Simulation summary

transition-state theory on ωB97M-V//r2SCAN+rVV10 gives the reaction O-H* + InMe3 → O-InMe2* + CH4 (InMe3 = trimethylindium) on OH-terminated amorphous HfO2 (6.7 OH nm⁻²) (lateral cell area 1.19 nm², under 10 Pa of gas) (remark: r2SCAN+rVV10 missed its lab check on sticking probabilities; one patch of a glass that a learned potential made) an Arrhenius activation energy of the reaction from the adsorbed state at 250 °C of 0.56 eV, a log k (base 10, k in s⁻¹) for the surface reaction from the adsorbed state at 250 °C of 7.1, a log10 kr (reverse reaction, kr in s⁻¹) at 250 °C of -0.7 and a base-10 logarithm of the reactive sticking coefficient, 250 °C of -0.3.
r2SCAN on r2SCAN+rVV10 geometries predicts that a C atom (bonded to 2 O, and to 2 Mo of the surface) of intact adsorbed CO2 on (110) surface of molybdenum with a 2×1 superstructure of oxygen in threefold hollows at half-monolayer coverage (surface coverage 0.89 nm⁻²) has a ground-state Bader charge of C of 1.10 e, a Bader charge on C in the core-hole state, including the charge of the hole of 0.17 e and an adsorbate's uptake of Bader electrons in response to core ionisation (overstates the charge transfer) of 0.95.
As measured, VF4 (P21/c) has a formation enthalpy of -335.4 kcal/mol (298 K). optB88-vdW//rev-vdW-DF2 predicts that vanadium tetrafluoride [P2_1/c, #14] (remark: not checked against measurements; has imaginary modes; open d shells are described poorly without a U) has an E_f of -2.98 eV/atom.
GGA-PBEsol gives the A step (close-packed, with a square microfacet) on the (111) surface of Cu [Fm-3m] (unreconstructed, one layer high, from the vicinal (112) surface with terraces 5.8 Å wide, for the Cu atom with 10 neighbours within 3.03 Å) an outward displacement from the bulk position normal to the vicinal surface of 0.04 Å, an average bond length change relative to bulk of -0.1 % and a centre of gravity of the occupied d states referenced to the Fermi energy of -2.67 eV.
HSE06//r2SCAN+rVV10 gives the removal of one surface atom as GeCl4(g) on initially bare Si0.5Ge0.5(100), with buckled dimers (p(2×2)), after adsorbing 3.3 HCl per nm² (1.23 nm² surface cell) (remark: not checked against measurements; an upper bound; one random arrangement of the alloy) a removal energy at the easiest site found, with any ligands taken from the surface of 7.61 eV.
scalar-relativistic LDA gives a pair of neutral Ba and Au atoms in vacuum (lowest-lying state found, central collision (b = 0), energy in the centre-of-mass frame) (remark: not checked against measurements) a distance of closest approach at 1000 eV of 0.778 Å and a distance of closest approach at 3000 eV of 0.574 Å.
PBE0-D3(BJ)//ωB97X-D3(BJ) predicts that the gas-phase DEA reaction GeH3Cl + e⁻ → GeH3 + Cl⁻ (remark: not checked against measurements) has a thermochemical threshold at 0 K of 0.55 eV.
DFT-LDA gives La-substituted wurtzite GaN (4.17% cation-site substitution) (σ = 0, monodomain, single SQS configuration, Ga46La2N48) (remark: not checked against measurements) a stiffness coefficient C11 of 334 GPa, a stiffness coefficient C12 of 135 GPa, a stiffness coefficient C13 of 106 GPa, a stiffness coefficient C33 of 371 GPa and a stiffness coefficient C44 of 86 GPa.